the reaction Ru(EtCp)(dmpd)(g) + 22/3 H2(g) → Ru(s) + 16/3 C2H4(g) + 10/3 CH4(g), dmpd: 2,4-dimethylpentadienyl by CCSD(T) with measured sublimation enthalpies -> heat of reaction at 298 K (ΔH) -1.06 eV
unsupported (-101) nanosheet comprising 8 cationic layers of m-Hf0.5Zr0.5O2 (P21/c), Hf and Zr in alternate planes, with 3 NH3 taken up on each face per 35 Å² cell by one-shot HSE06 on r2SCAN+rVV10 orbitals and geometries (remark: not checked against measurements; some molecules are loosely bound and turn easily; sensitive to the arrangement of H; the k-mesh can miss a band edge) -> ionisation energy (mean of both faces) 5.46 eV, electron affinity χ (two-surface average) 0.70 eV, computed energy band gap (counting any surface states) 4.8 eV